Computed values

| crystal | space group | system | functional | remark | result |
|---|---|---|---|---|---|
| U2GeSe | C2/c | (2 2 -1)-oriented surface | r2SCAN+D4 | - | surface energy 1.01 J/m² |
| KMn2N2 | I4/mmm | - | r²SCAN | the magnetic order is undecided | largest atomic moment 3.04 μB; magnetisation 0.00 T; size of the spin polarisation at Fermi level 0.00 %; lead of parallel spins over the best other order -281 meV per magnetic atom |
| Ta3GaN | Cmcm | - | r²SCAN | - | shear modulus 108 GPa; Young's modulus 283 GPa |
| PbHfO4 | Cmmm | (0 1 0)-oriented surface | r2SCAN+rVV10 | - | semilocal ionisation energy 7.74 eV; semilocal electron affinity 6.24 eV |